Calculated properties

Crystal  Symmetry  Theory  Theoretical band gap E_g [eV]
NbMo3Se8  Pm  PBE+D3(BJ)  0.00